Relaxed structures from a DFT study of these cases:
- MoCl5 adsorbed on a full inhibitor layer of (dimethylamino)trimethylsilane (bound by SiMe3(NMe2) + F* → C2H6N* + SiC3H9F; 2.5 per nm²) on amorphous HfO2 with 6.7 F per nm²
- the reaction [C2H6N]* + MoCl5 → Cl* + [C2H6N]MoCl4 at a full inhibitor layer of (dimethylamino)trimethylsilane (bound by SiMe3(NMe2) + F* → C2H6N* + SiC3H9F; 2.5 per nm²) on amorphous HfO2 with 6.7 F per nm²
- the reaction MoCl5 → MoCl4* + Cl* at a full inhibitor layer of (dimethylamino)trimethylsilane (bound by SiMe3(NMe2) + F* → C2H6N* + SiC3H9F; 2.5 per nm²) on amorphous HfO2 with 6.7 F per nm²
- MoCl5 adsorbed on a full inhibitor layer of (dimethylamino)trimethylsilane (bound by SiMe3(NMe2) + F* → C2H6N* + SiC3H9F; 2.5 per nm²), less one molecule per cell, on amorphous HfO2 with 6.7 F per nm²
- the reaction MoCl5 → MoCl4* + Cl* at a full inhibitor layer of (dimethylamino)trimethylsilane (bound by SiMe3(NMe2) + F* → C2H6N* + SiC3H9F; 2.5 per nm²), less one molecule per cell, on amorphous HfO2 with 6.7 F per nm²
- the reaction [C2H6N]* + MoCl5 → Cl* + [C2H6N]MoCl4 at a full inhibitor layer of (dimethylamino)trimethylsilane (bound by SiMe3(NMe2) + F* → C2H6N* + SiC3H9F; 2.5 per nm²), less one molecule per cell, on amorphous HfO2 with 6.7 F per nm²

They can include metastable forms and reference structures, such as a clean host or a free molecule. Learned potentials proposed many of the starting structures, and made any amorphous part.

A slab (C4Cl5F6H18Hf28MoN2O55, net moment 1 μB), relaxed in r2SCAN+rVV10 with the first 49 atoms held:
119
Lattice="11.0452 0 0 -0.3012 10.8186 0 0 0 30" pbc="T T F"
H 3.936 6.808 6
O 4.147 7.473 6.655
H 0.503 1.544 7.021
H 2.618 3.776 7.005
O 1.034 0.885 7.479
O 1.971 3.436 7.627
H 6.892 8.544 7.691
O 1.544 9.102 7.87
O 9.528 8.735 8.066
Hf 3.057 7.979 8.209
H 4.377 10.627 8.22
O 2.018 6.307 8.3
O 4.565 9.685 8.312
O 6.901 8.257 8.61
Hf -0.088 9.996 8.559
O 10.165 4.413 8.75
Hf 2.333 1.742 8.914
O 4.261 1.958 8.916
Hf 1.026 4.792 8.981
H 6.879 6.044 8.958
O 9.872 0.572 9.287
O 6.962 5.309 9.578
O 7.571 2.533 9.751
Hf 8.725 8.243 9.782
O 1.72 0.124 9.932
Hf 5.617 9.168 10.042
O 1.548 3.061 10.13
Hf 8.717 4.309 10.109
O 3.958 7.954 10.117
Hf 5.618 2.347 10.356
O 9.403 6.454 10.389
O 10.53 9.066 10.431
O 5.564 0.263 10.567
Hf 8.797 1.012 10.78
O 7.66 9.826 10.836
O 0.983 5.385 10.872
O 5.046 4.194 10.951
O 6.887 7.56 10.973
O 9.74 2.813 11.216
Hf 6.206 5.764 11.69
O 1.466 8.172 11.661
Hf 0.733 10.249 11.7
Hf -0.152 6.857 11.828
Hf 0.517 3.438 11.92
O 7.726 4.499 11.956
O 4.279 2.079 12.061
O 6.846 1.814 12.203
Hf 3.387 7.977 12.179
O 5.192 9.052 12.168
O 9.976 0.175 12.234
O 1.006 1.479 12.323
O 4.169 6.162 12.364
Hf 5.214 0.345 12.638
O 10.308 5.076 12.616
O 2.785 10.197 12.584
Hf 7.38 8.679 12.749
Hf 4.041 3.958 12.806
O 9.408 8.108 12.829
O 2.064 4.1 13.166
O 6.857 6.821 13.364
O 6.717 10.455 13.515
Hf 7.392 3.205 13.591
O 5.777 4.428 13.641
O 0.423 9.834 13.77
Hf 10.732 1.062 13.956
O -0.034 3.122 14.14
O 0.429 6.883 14.077
O 8.811 1.837 14.309
O 2.834 8.121 14.335
O 4.496 0.147 14.532
O 3.83 2.764 14.524
Hf 10.31 5.116 14.594
Hf 2.302 10.14 14.665
O 8.308 4.699 14.77
Hf 10.012 8.614 14.808
O 7.848 8.624 14.886
O 1.536 1.174 14.989
O 6.422 1.958 14.955
Hf 1.932 3.227 15.077
Hf 7.776 0.306 15.167
O 9.469 10.558 15.225
Hf 7.5 6.555 15.256
O 3.287 5.2 15.435
Hf 1.923 6.711 15.581
O 9.481 6.76 15.575
F 5.493 7.009 15.641
O 0.851 4.869 15.791
Hf 4.67 1.61 15.947
O 0.905 8.848 16.218
F 3.363 0.015 16.578
H 5.206 9.24 16.659
F 2.917 2.613 16.84
F 5.274 3.502 16.806
Hf 4.683 5.481 16.84
N 6.399 0.318 16.92
H 7.933 3.899 16.977
F 3.439 7.195 16.971
N 6.889 5.701 17.244
C 5.716 9.817 17.432
Cl 9.272 8.891 17.528
H 7.535 1.985 17.574
C 7.766 4.639 17.755
H 6.603 9.271 17.765
Cl 0.619 0.56 18.043
C 7.125 1.055 17.976
Cl 0.802 6.644 17.963
H 8.736 5.053 18.06
H 5.803 7.328 18.136
Mo 0.602 9.121 18.084
H 5.036 9.902 18.285
H 7.948 0.458 18.388
C 6.644 6.655 18.356
H 7.51 7.294 18.547
H 7.317 4.148 18.625
F 4.069 5.181 18.608
H 6.469 1.328 18.814
Cl 2.644 9.27 19.05
H 6.399 6.114 19.274
Cl 10.785 8.682 20.175

A slab (C4Cl5F6H18Hf28MoN2O55, net moment 1 μB), relaxed in r2SCAN+rVV10 with the first 49 atoms held:
119
Lattice="11.0452 0 0 -0.3012 10.8186 0 0 0 30" pbc="T T F"
H 3.936 6.808 6
O 4.147 7.473 6.655
H 0.503 1.544 7.021
H 2.618 3.776 7.005
O 1.034 0.885 7.479
O 1.971 3.436 7.627
H 6.892 8.544 7.691
O 1.544 9.102 7.87
O 9.528 8.735 8.066
Hf 3.057 7.979 8.209
H 4.377 10.627 8.22
O 2.018 6.307 8.3
O 4.565 9.685 8.312
O 6.901 8.257 8.61
Hf -0.088 9.996 8.559
O 10.165 4.413 8.75
Hf 2.333 1.742 8.914
O 4.261 1.958 8.916
Hf 1.026 4.792 8.981
H 6.879 6.044 8.958
O 9.872 0.572 9.287
O 6.962 5.309 9.578
O 7.571 2.533 9.751
Hf 8.725 8.243 9.782
O 1.72 0.124 9.932
Hf 5.617 9.168 10.042
O 1.548 3.061 10.13
Hf 8.717 4.309 10.109
O 3.958 7.954 10.117
Hf 5.618 2.347 10.356
O 9.403 6.454 10.389
O 10.53 9.066 10.431
O 5.564 0.263 10.567
Hf 8.797 1.012 10.78
O 7.66 9.826 10.836
O 0.983 5.385 10.872
O 5.046 4.194 10.951
O 6.887 7.56 10.973
O 9.74 2.813 11.216
Hf 6.206 5.764 11.69
O 1.466 8.172 11.661
Hf 0.733 10.249 11.7
Hf -0.152 6.857 11.828
Hf 0.517 3.438 11.92
O 7.726 4.499 11.956
O 4.279 2.079 12.061
O 6.846 1.814 12.203
Hf 3.387 7.977 12.179
O 5.192 9.052 12.168
O 9.975 0.19 12.241
O 0.995 1.501 12.363
O 4.172 6.146 12.356
O 10.296 5.045 12.614
O 2.771 10.189 12.584
Hf 5.172 0.321 12.653
Hf 4.031 3.964 12.81
O 9.397 8.112 12.825
Hf 7.369 8.697 12.778
O 2.042 4.114 13.183
O 6.833 6.836 13.391
Hf 7.391 3.193 13.588
O 5.773 4.397 13.644
O 6.68 10.446 13.605
O 0.416 9.88 13.724
O 0.408 6.852 13.94
Hf 10.734 1.062 13.985
O -0.037 3.146 14.247
O 2.982 8.091 14.244
O 8.806 1.803 14.29
O 4.425 0.135 14.549
O 3.787 2.74 14.522
Hf 10.304 5.126 14.601
Hf 2.212 10.101 14.734
O 8.31 4.732 14.754
Hf 10.11 8.587 14.766
O 7.868 8.607 14.949
O 1.519 1.173 15.047
O 6.434 1.966 15.03
Hf 1.919 3.31 15.115
Hf 7.802 0.32 15.249
Hf 7.494 6.575 15.275
O 9.502 10.491 15.26
O 3.3 5.16 15.384
Hf 1.913 6.851 15.408
O 9.505 6.793 15.652
F 5.446 6.998 15.71
Hf 4.627 1.604 15.92
O 0.848 5.021 15.855
O 0.961 8.613 15.875
H 5.314 9.167 16.068
F 3.312 0.021 16.65
F 5.194 3.499 16.807
Hf 4.603 5.457 16.83
N 6.263 0.165 16.903
F 2.868 2.64 16.874
H 7.646 3.719 16.857
C 5.538 9.593 17.044
F 3.186 7.071 17.071
N 6.848 5.625 17.225
Cl 9.307 1.703 17.447
H 6.329 9.004 17.513
C 7.656 4.473 17.635
H 4.636 9.501 17.659
H 8.698 4.763 17.826
H 6.586 1.855 18.141
C 6.216 0.831 18.203
Cl 8.897 9.426 18.201
H 5.95 7.276 18.251
C 6.754 6.542 18.379
Cl 1.26 0.788 18.473
H 7.681 7.105 18.543
H 5.183 0.841 18.602
H 7.263 4.03 18.559
F 4.087 5.168 18.646
H 6.814 0.308 18.961
Mo 10.284 0.349 19.141
H 6.534 5.984 19.294
Cl 9.29 1.72 20.617
Cl 10.602 9.795 20.864

A slab (C4F6H18Hf28N2O55), relaxed in r2SCAN+rVV10 with the first 49 atoms held:
113
Lattice="11.0452 0 0 -0.3012 10.8186 0 0 0 27.5" pbc="T T F"
H 3.936 6.808 6
O 4.147 7.473 6.655
H 0.503 1.544 7.021
H 2.618 3.776 7.005
O 1.034 0.885 7.479
O 1.971 3.436 7.627
H 6.892 8.544 7.691
O 1.544 9.102 7.869
O 9.528 8.735 8.066
Hf 3.057 7.979 8.209
H 4.377 10.627 8.22
O 2.018 6.307 8.3
O 4.565 9.685 8.312
O 6.901 8.257 8.61
Hf -0.088 9.996 8.559
O 10.165 4.413 8.75
Hf 2.333 1.742 8.914
O 4.261 1.958 8.916
Hf 1.026 4.792 8.981
H 6.879 6.044 8.958
O 9.872 0.572 9.287
O 6.962 5.309 9.578
O 7.571 2.533 9.751
Hf 8.725 8.243 9.782
O 1.72 0.124 9.932
Hf 5.617 9.168 10.042
O 1.548 3.061 10.13
Hf 8.717 4.309 10.109
O 3.958 7.954 10.117
Hf 5.618 2.347 10.356
O 9.403 6.454 10.389
O 10.53 9.066 10.431
O 5.564 0.263 10.567
Hf 8.797 1.012 10.78
O 7.66 9.826 10.836
O 0.983 5.385 10.872
O 5.046 4.194 10.951
O 6.887 7.56 10.973
O 9.74 2.813 11.215
Hf 6.206 5.764 11.69
O 1.466 8.172 11.661
Hf 0.733 10.249 11.7
Hf -0.152 6.857 11.828
Hf 0.517 3.438 11.92
O 7.726 4.499 11.956
O 4.279 2.079 12.061
O 6.846 1.814 12.203
Hf 3.387 7.977 12.179
O 5.192 9.052 12.168
O 9.939 0.191 12.277
O 0.975 1.494 12.357
O 4.175 6.146 12.357
O 10.297 5.043 12.613
O 2.765 10.198 12.591
Hf 5.156 0.325 12.655
Hf 7.381 8.694 12.748
Hf 4.038 3.961 12.821
O 9.404 8.111 12.837
O 2.048 4.1 13.182
O 6.838 6.842 13.386
O 6.696 10.45 13.513
Hf 7.391 3.183 13.594
O 5.783 4.4 13.653
O 0.406 9.889 13.733
O 0.416 6.846 13.937
Hf 10.735 1.065 14.005
O 2.983 8.086 14.238
O -0.033 3.145 14.253
O 8.809 1.805 14.362
O 3.8 2.722 14.522
O 4.458 0.075 14.574
Hf 10.314 5.131 14.598
O 8.316 4.746 14.753
Hf 10.124 8.613 14.781
Hf 2.216 10.096 14.758
O 6.402 1.91 14.948
O 7.854 8.665 14.944
O 1.536 1.171 15.035
Hf 1.939 3.295 15.118
Hf 7.78 0.247 15.173
Hf 7.505 6.599 15.261
O 3.323 5.15 15.363
Hf 1.929 6.837 15.401
O 9.512 10.517 15.366
O 9.506 6.82 15.643
F 5.461 7.04 15.725
Hf 4.641 1.569 15.928
O 0.86 5.018 15.851
O 0.967 8.601 15.867
H 5.234 9.196 16.716
F 3.02 10.814 16.653
F 5.257 3.478 16.791
Hf 4.642 5.443 16.801
N 6.398 0.288 16.938
F 2.898 2.631 16.869
H 7.813 3.808 16.891
F 3.2 7.036 17.064
N 6.886 5.66 17.2
C 5.699 9.81 17.489
H 7.536 1.962 17.555
C 7.727 4.557 17.672
H 8.736 4.913 17.923
H 6.577 9.285 17.884
C 7.124 1.043 17.974
H 5.964 7.348 18.137
C 6.802 6.661 18.286
H 4.978 9.916 18.309
H 7.947 0.455 18.404
H 7.713 7.271 18.362
H 7.297 4.096 18.568
F 4.179 5.178 18.632
H 6.473 1.335 18.81
H 6.646 6.167 19.25

A slab (C4Cl5F6H18Hf28MoN2O55, net moment 1 μB), relaxed in r2SCAN+rVV10 with the first 49 atoms held:
119
Lattice="11.0452 0 0 -0.3012 10.8186 0 0 0 30" pbc="T T F"
H 3.936 6.808 6
O 4.147 7.473 6.655
H 0.503 1.544 7.021
H 2.618 3.776 7.005
O 1.034 0.885 7.479
O 1.971 3.436 7.627
H 6.892 8.544 7.691
O 1.544 9.102 7.87
O 9.528 8.735 8.066
Hf 3.057 7.979 8.209
H 4.377 10.627 8.22
O 2.018 6.307 8.3
O 4.565 9.685 8.312
O 6.901 8.257 8.61
Hf -0.088 9.996 8.559
O 10.165 4.413 8.75
Hf 2.333 1.742 8.914
O 4.261 1.958 8.916
Hf 1.026 4.792 8.981
H 6.879 6.044 8.958
O 9.872 0.572 9.287
O 6.962 5.309 9.578
O 7.571 2.533 9.751
Hf 8.725 8.243 9.782
O 1.72 0.124 9.932
Hf 5.617 9.168 10.042
O 1.548 3.061 10.13
Hf 8.717 4.309 10.109
O 3.958 7.954 10.117
Hf 5.618 2.347 10.356
O 9.403 6.454 10.389
O 10.53 9.066 10.431
O 5.564 0.263 10.567
Hf 8.797 1.012 10.78
O 7.66 9.826 10.836
O 0.983 5.385 10.872
O 5.046 4.194 10.951
O 6.887 7.56 10.973
O 9.74 2.813 11.216
Hf 6.206 5.764 11.69
O 1.466 8.172 11.661
Hf 0.733 10.249 11.7
Hf -0.152 6.857 11.828
Hf 0.517 3.438 11.92
O 7.726 4.499 11.956
O 4.279 2.079 12.061
O 6.846 1.814 12.203
Hf 3.387 7.977 12.179
O 5.192 9.052 12.168
O 9.953 0.185 12.265
O 0.982 1.495 12.35
O 4.184 6.137 12.372
Hf 5.174 0.316 12.645
O 10.296 5.045 12.601
O 2.781 10.203 12.587
Hf 7.385 8.695 12.745
O 9.399 8.112 12.827
Hf 4.052 3.94 12.857
O 2.066 4.09 13.172
O 6.833 6.839 13.388
O 6.718 10.461 13.497
Hf 7.422 3.175 13.59
O 5.79 4.36 13.691
O 0.421 9.892 13.723
O 0.407 6.867 13.92
Hf 10.749 1.063 13.997
O -0.04 3.155 14.226
O 2.986 8.095 14.229
O 8.824 1.784 14.337
O 4.51 0.083 14.561
Hf 10.301 5.15 14.585
O 3.769 2.701 14.695
O 8.316 4.752 14.725
Hf 2.243 10.109 14.729
Hf 10.143 8.612 14.772
O 7.859 8.689 14.935
O 1.542 1.175 15.024
O 6.459 1.917 15.014
Hf 1.887 3.315 15.115
Hf 7.835 0.192 15.174
Hf 7.505 6.595 15.252
O 3.3 5.171 15.374
Hf 1.92 6.845 15.397
O 9.551 10.51 15.362
O 9.496 6.828 15.63
O 0.833 5.064 15.821
F 5.479 7.093 15.751
O 0.965 8.612 15.855
Hf 4.78 1.501 15.982
F 3.067 10.771 16.591
H 7.532 3.596 16.751
Hf 4.643 5.506 16.806
N 6.501 0.209 16.943
F 4.996 3.477 16.876
H 5.181 9.184 16.886
F 2.08 2.875 17.135
N 6.873 5.554 17.106
F 3.18 7.065 17.06
H 8 1.692 17.31
C 7.617 4.36 17.516
C 5.756 9.789 17.587
H 8.678 4.588 17.666
C 7.431 0.921 17.848
H 6.625 9.218 17.929
Cl 0.995 0.219 18.099
H 7.988 7.108 18.097
H 6.226 7.318 18.132
C 7.026 6.577 18.169
H 8.158 0.23 18.294
H 7.221 3.967 18.46
H 5.125 9.99 18.46
H 6.919 1.436 18.668
F 4.42 5.445 18.696
Cl 10.403 2.779 18.841
Cl 3.941 1.571 18.963
Mo 1.616 2.148 19.089
H 6.978 6.108 19.154
Cl 2.03 4.286 19.663
Cl 1.404 1.407 21.199

A slab (C4Cl5F6H18Hf28MoN2O55, net moment 1 μB), relaxed in r2SCAN+rVV10 with the first 49 atoms held:
119
Lattice="11.0452 0 0 -0.3012 10.8186 0 0 0 30" pbc="T T F"
H 3.936 6.808 6
O 4.147 7.473 6.655
H 0.503 1.544 7.021
H 2.618 3.776 7.005
O 1.034 0.885 7.479
O 1.971 3.436 7.627
H 6.892 8.544 7.691
O 1.544 9.102 7.87
O 9.528 8.735 8.066
Hf 3.057 7.979 8.209
H 4.377 10.627 8.22
O 2.018 6.307 8.3
O 4.565 9.685 8.312
O 6.901 8.257 8.61
Hf -0.088 9.996 8.559
O 10.165 4.413 8.75
Hf 2.333 1.742 8.914
O 4.261 1.958 8.916
Hf 1.026 4.792 8.981
H 6.879 6.044 8.958
O 9.872 0.572 9.287
O 6.962 5.309 9.578
O 7.571 2.533 9.751
Hf 8.725 8.243 9.782
O 1.72 0.124 9.932
Hf 5.617 9.168 10.042
O 1.548 3.061 10.13
Hf 8.717 4.309 10.109
O 3.958 7.954 10.117
Hf 5.618 2.347 10.356
O 9.403 6.454 10.389
O 10.53 9.066 10.431
O 5.564 0.263 10.567
Hf 8.797 1.012 10.78
O 7.66 9.826 10.836
O 0.983 5.385 10.872
O 5.046 4.194 10.951
O 6.887 7.56 10.973
O 9.74 2.813 11.216
Hf 6.206 5.764 11.69
O 1.466 8.172 11.661
Hf 0.733 10.249 11.7
Hf -0.152 6.857 11.828
Hf 0.517 3.438 11.92
O 7.726 4.499 11.956
O 4.279 2.079 12.061
O 6.846 1.814 12.203
Hf 3.387 7.977 12.179
O 5.192 9.052 12.168
O 9.955 0.185 12.265
O 0.983 1.497 12.351
O 4.184 6.136 12.372
Hf 5.172 0.314 12.646
O 10.296 5.043 12.599
O 2.783 10.203 12.587
Hf 7.385 8.693 12.745
O 9.398 8.113 12.825
Hf 4.052 3.939 12.857
O 2.065 4.089 13.175
O 6.831 6.838 13.387
O 6.719 10.459 13.497
Hf 7.42 3.174 13.591
O 5.788 4.356 13.695
O 0.421 9.892 13.722
O 0.405 6.868 13.917
Hf 10.752 1.064 13.999
O -0.04 3.156 14.23
O 2.985 8.094 14.226
O 8.826 1.787 14.339
O 4.512 0.084 14.562
Hf 10.301 5.152 14.583
O 3.765 2.697 14.708
O 8.317 4.754 14.723
Hf 2.244 10.107 14.727
Hf 10.142 8.612 14.77
O 7.86 8.686 14.934
O 1.543 1.174 15.027
O 6.46 1.914 15.017
Hf 1.886 3.317 15.119
Hf 7.836 0.193 15.171
Hf 7.508 6.596 15.252
O 3.298 5.168 15.375
Hf 1.918 6.847 15.398
O 9.551 10.51 15.36
O 9.498 6.829 15.63
F 5.48 7.092 15.745
O 0.831 5.073 15.819
O 0.962 8.609 15.853
Hf 4.782 1.495 15.988
F 3.065 10.741 16.584
H 7.558 3.612 16.738
Hf 4.647 5.506 16.799
N 6.515 0.209 16.948
F 5.014 3.487 16.858
H 5.219 9.173 16.861
N 6.883 5.562 17.108
F 3.184 7.068 17.054
F 2.011 2.905 17.15
H 7.969 1.722 17.349
C 7.628 4.367 17.514
C 5.772 9.781 17.578
H 8.688 4.6 17.68
C 7.423 0.925 17.87
H 6.642 9.219 17.936
Cl 0.981 0.218 18.084
H 6.237 7.332 18.115
C 7.016 6.571 18.186
H 7.994 7.077 18.158
H 8.169 0.244 18.303
H 7.223 3.96 18.448
H 5.119 9.971 18.438
H 6.892 1.404 18.701
F 4.413 5.441 18.687
Cl 3.965 1.575 18.872
Cl 10.42 2.776 18.947
Mo 1.625 2.129 19.096
H 6.909 6.097 19.165
Cl 2.091 4.238 19.736
Cl 1.491 1.298 21.18

A slab (C4F6H18Hf28N2O55), relaxed in r2SCAN+rVV10 with the first 49 atoms held:
113
Lattice="11.0452 0 0 -0.3012 10.8186 0 0 0 27.5" pbc="T T F"
H 3.936 6.808 6
O 4.147 7.473 6.655
H 0.503 1.544 7.021
H 2.618 3.776 7.005
O 1.034 0.885 7.479
O 1.971 3.436 7.627
H 6.892 8.544 7.691
O 1.544 9.102 7.869
O 9.528 8.735 8.066
Hf 3.057 7.979 8.209
H 4.377 10.627 8.22
O 2.018 6.307 8.3
O 4.565 9.685 8.312
O 6.901 8.257 8.61
Hf -0.088 9.996 8.559
O 10.165 4.413 8.75
Hf 2.333 1.742 8.914
O 4.261 1.958 8.916
Hf 1.026 4.792 8.981
H 6.879 6.044 8.958
O 9.872 0.572 9.287
O 6.962 5.309 9.578
O 7.571 2.533 9.751
Hf 8.725 8.243 9.782
O 1.72 0.124 9.932
Hf 5.617 9.168 10.042
O 1.548 3.061 10.13
Hf 8.717 4.309 10.109
O 3.958 7.954 10.117
Hf 5.618 2.347 10.356
O 9.403 6.454 10.389
O 10.53 9.066 10.431
O 5.564 0.263 10.567
Hf 8.797 1.012 10.78
O 7.66 9.826 10.836
O 0.983 5.385 10.872
O 5.046 4.194 10.951
O 6.887 7.56 10.973
O 9.74 2.813 11.215
Hf 6.206 5.764 11.69
O 1.466 8.172 11.661
Hf 0.733 10.249 11.7
Hf -0.152 6.857 11.828
Hf 0.517 3.438 11.92
O 7.726 4.499 11.956
O 4.279 2.079 12.061
O 6.846 1.814 12.203
Hf 3.387 7.977 12.179
O 5.192 9.052 12.168
O 9.939 0.19 12.277
O 0.974 1.494 12.357
O 4.175 6.146 12.358
O 10.298 5.042 12.613
O 2.766 10.199 12.591
Hf 5.154 0.325 12.654
Hf 7.381 8.694 12.748
Hf 4.038 3.961 12.822
O 9.404 8.111 12.837
O 2.047 4.1 13.182
O 6.837 6.842 13.387
O 6.696 10.451 13.512
Hf 7.391 3.182 13.594
O 5.784 4.399 13.653
O 0.406 9.889 13.733
O 0.416 6.846 13.936
Hf 10.734 1.065 14.004
O 2.984 8.086 14.237
O -0.033 3.145 14.255
O 8.809 1.805 14.36
O 3.801 2.723 14.523
O 4.458 0.077 14.574
Hf 10.314 5.131 14.598
O 8.316 4.747 14.751
Hf 10.123 8.614 14.781
Hf 2.216 10.097 14.758
O 7.853 8.666 14.943
O 1.536 1.17 15.034
O 6.405 1.91 14.953
Hf 1.938 3.294 15.119
Hf 7.779 0.245 15.172
Hf 7.506 6.598 15.26
O 3.324 5.15 15.363
Hf 1.928 6.838 15.401
O 9.512 10.517 15.365
O 9.505 6.821 15.643
F 5.464 7.041 15.73
Hf 4.641 1.569 15.929
O 0.86 5.019 15.852
O 0.968 8.602 15.867
H 5.2 9.205 16.724
F 3.018 10.814 16.653
F 5.253 3.478 16.794
Hf 4.642 5.444 16.802
N 6.393 0.283 16.939
F 2.895 2.63 16.869
H 7.801 3.794 16.883
F 3.2 7.038 17.064
N 6.888 5.652 17.197
H 7.58 1.931 17.54
C 5.685 9.809 17.491
C 7.726 4.545 17.662
H 8.739 4.895 17.904
H 6.561 9.27 17.871
C 7.145 1.024 17.966
H 5.98 7.343 18.14
C 6.816 6.653 18.283
H 4.979 9.922 18.323
H 7.955 0.415 18.392
H 7.731 7.26 18.353
H 7.301 4.089 18.563
F 4.18 5.181 18.633
H 6.509 1.339 18.805
H 6.665 6.16 19.248

A slab (C4Cl5F6H18Hf28MoN2O55, net moment 1 μB), relaxed in r2SCAN+rVV10 with the first 49 atoms held:
119
Lattice="11.0452 0 0 -0.3012 10.8186 0 0 0 30" pbc="T T F"
H 3.936 6.808 6
O 4.147 7.473 6.655
H 0.503 1.544 7.021
H 2.618 3.776 7.005
O 1.034 0.885 7.479
O 1.971 3.436 7.627
H 6.892 8.544 7.691
O 1.544 9.102 7.87
O 9.528 8.735 8.066
Hf 3.057 7.979 8.209
H 4.377 10.627 8.22
O 2.018 6.307 8.3
O 4.565 9.685 8.312
O 6.901 8.257 8.61
Hf -0.088 9.996 8.559
O 10.165 4.413 8.75
Hf 2.333 1.742 8.914
O 4.261 1.958 8.916
Hf 1.026 4.792 8.981
H 6.879 6.044 8.958
O 9.872 0.572 9.287
O 6.962 5.309 9.578
O 7.571 2.533 9.751
Hf 8.725 8.243 9.782
O 1.72 0.124 9.932
Hf 5.617 9.168 10.042
O 1.548 3.061 10.13
Hf 8.717 4.309 10.109
O 3.958 7.954 10.117
Hf 5.618 2.347 10.356
O 9.403 6.454 10.389
O 10.53 9.066 10.431
O 5.564 0.263 10.567
Hf 8.797 1.012 10.78
O 7.66 9.826 10.836
O 0.983 5.385 10.872
O 5.046 4.194 10.951
O 6.887 7.56 10.973
O 9.74 2.813 11.216
Hf 6.206 5.764 11.69
O 1.466 8.172 11.661
Hf 0.733 10.249 11.7
Hf -0.152 6.857 11.828
Hf 0.517 3.438 11.92
O 7.726 4.499 11.956
O 4.279 2.079 12.061
O 6.846 1.814 12.203
Hf 3.387 7.977 12.179
O 5.192 9.052 12.168
O 9.995 0.184 12.23
O 1.008 1.51 12.35
O 4.18 6.145 12.356
O 10.288 5.048 12.613
O 2.801 10.206 12.589
Hf 5.15 0.304 12.663
Hf 4.014 3.967 12.796
O 9.403 8.121 12.796
Hf 7.367 8.703 12.764
O 2.027 4.128 13.175
O 6.835 6.834 13.385
Hf 7.38 3.184 13.588
O 5.764 4.352 13.645
O 6.688 10.443 13.599
O 0.443 9.898 13.716
O 0.388 6.868 13.928
Hf 10.769 1.074 13.97
O 8.811 1.777 14.228
O -0.051 3.155 14.248
O 2.958 8.114 14.233
O 3.759 2.776 14.518
O 4.45 0.173 14.591
Hf 10.278 5.132 14.598
Hf 10.134 8.592 14.728
O 8.282 4.734 14.758
Hf 2.227 10.133 14.762
O 7.895 8.632 14.91
O 1.543 1.204 15.028
Hf 1.895 3.352 15.119
Hf 7.898 0.293 15.231
O 6.472 1.807 15.224
O 3.26 5.24 15.333
Hf 7.481 6.594 15.273
O 9.572 10.508 15.271
Hf 1.884 6.878 15.396
O 9.489 6.809 15.633
F 5.416 7.1 15.623
O 0.816 5.046 15.848
O 0.932 8.637 15.864
Hf 4.561 1.698 15.952
H 5.498 10.067 16.431
F 5.223 3.701 16.505
F 3.307 0.04 16.647
Hf 4.562 5.568 16.783
F 2.857 2.732 16.871
H 7.684 3.964 16.867
H 6.299 8.594 16.878
F 3.15 7.159 17.049
H 8.476 8.546 17.134
C 6.087 9.593 17.23
N 6.782 5.819 17.261
Cl 9.165 1.94 17.391
N 7.353 10.298 17.464
C 7.57 4.656 17.69
H 9.434 9.915 17.683
C 8.485 9.398 17.816
H 8.565 4.953 18.047
H 5.444 9.556 18.111
Cl 5.622 1.454 18.33
H 5.632 7.298 18.327
H 7.058 4.132 18.498
F 3.97 5.107 18.533
C 6.485 6.62 18.469
H 7.324 7.245 18.782
H 8.407 8.996 18.829
Mo 7.998 0.752 19.102
H 6.228 5.959 19.301
Cl 9.964 0.455 20.185
Cl 7.548 2.516 20.44
Cl 6.593 10.003 20.379
